First-principles data

GeSi₂N₄(010) slab (P2₁/m, No. 11), 4.5 Å thick layer | PBE | ionisation energy 5.92 eV